DFT results

Within r²SCAN+rVV10, a rearranged form of bare monoclinic ZrO2(001), after replacing 0.9 O per nm² by 2 F each (1.07 nm² cell) (remark: a rebuilt layer, which a real surface needn't reach) is found to have a mean Bader charge (added F bonded to 2 Zr) of -0.78 e and a mean F-Zr bond length (added F bonded to 2 Zr) of 2.195 Å.

Within r²SCAN+rVV10, bare anatase TiO₂(001) after fluorine-for-oxygen substitution (7.0 O nm⁻² replaced, F:O exchange ratio 2:1) (1.28 nm^2 surface supercell) (remark: the starting surface has a lower form) is found to have a mean Bader charge (added F bonded to 1 Ti) of -0.57 e and a mean F-Ti bond length (added F bonded to 1 Ti) of 1.742 Å.

Within r²SCAN+rVV10, TiSi₂(C54)(001), rearranged from the bare surface, at 5.1 adsorbed I per nm² (1.57 nm^2 surface supercell) (remark: a rebuilt layer, which a real surface needn't reach) is found to have a mean Bader charge (added I bonded to 1 Ti) of -0.46 e and a mean I-Ti bond length (added I bonded to 1 Ti) of 2.621 Å.